Computed values

Task: estimate the HSE06 result for SrScAlTiO6 (space group P21) (temperature: 300).
Answer: lattice thermal conductivity in its best direction at 300 K by the Boltzmann equation in HSE06 3.70 W/(m K), mean lattice thermal conductivity with one isotope of each element at 300 K by the Boltzmann equation in HSE06 3.50 W/(m K), share of the heat-carrying phonons' scattering that is by four-phonon collisions at 300 K by the Boltzmann equation in HSE06 8.2 %, free path beyond which half of the heat is carried at 300 K by the Boltzmann equation in HSE06 27.0 nm, lattice thermal conductivity along a at 300 K by the Boltzmann equation in HSE06 3.56 W/(m K) and lattice thermal conductivity along b at 300 K by the Boltzmann equation in HSE06 3.70 W/(m K)